| crystal | system | functional | remark | Arrhenius activation energy of molecular desorption at 250 °C [eV] | log10 A (s⁻¹), molecular desorption, 250 °C | log10 of the first-order rate constant for molecular desorption in s⁻¹ at 150 °C | log10 of the first-order rate constant for molecular desorption in s⁻¹ at 250 °C | log10 of the first-order rate constant for molecular desorption in s⁻¹ at 350 °C |
|---|---|---|---|---|---|---|---|---|
| amorphous MoO3 with 4.1 OH per nm² (a model of molybdenum's native oxide) | bis(ethylcyclopentadienyl)ruthenium adsorbed on a full inhibitor layer of 3-hexyne (bound by hexyne + H* → C6H11*; 2.7 per nm²), less one molecule per cell,, 1.46 nm² cell | transition-state theory on r²SCAN+rVV10 | not checked against measurements; one patch of a glass that a learned potential made; with estimated vibrations | 0.69 | 18.2 | 10.0 | 11.6 | 12.7 |
| clean TiN(100) surface | bis(acetylacetonato)dicarbonylruthenium adsorbed on a full inhibitor layer of bis(dimethylamino)dimethylsilane (bound by SiMe2(NMe2)2 → SiC4H12N* + C2H6N*; 1.1 per nm²), less one molecule per cell,, lateral cell area: 1.78 nm² | transition-state theory on r²SCAN+rVV10 | not checked against measurements; with estimated vibrations | 4.39 | 22.1 | -30.2 | -20.2 | -13.4 |